Calculated properties

DFT-r2SCAN predicts that the chromium carbide Cr6C (#12) has an energy of formation of 0.13 eV per atom.